Simulation summary

## short-circuited capacitor of tetragonal P4mm PbTiO₃ (001) between a SrO-terminated SrRuO₃(001) bottom electrode and an Au(001) top electrode, 17 cation planes thick, ending in TiO2, cubic perovskite SrRuO3 and fcc Au strained to fit the film, abrupt single-domain model, polarized away from the top interface, at the interface that the polarization points away from
r2SCAN+rVV10 results
remark: not checked against measurements; the top electrode is strained by up to 5.7%
areal density of contacts from the film's O to the electrode's Au: 13.3 per nm²
shortest length of contacts from the film's O to the electrode's Au: 2.32 Å
mean length of contacts from the film's O to the electrode's Au: 2.32 Å
areal density of contacts from the film's Ti to the electrode's Au: 26.6 per nm²
shortest length of contacts from the film's Ti to the electrode's Au: 3.23 Å
mean length of contacts from the film's Ti to the electrode's Au: 3.23 Å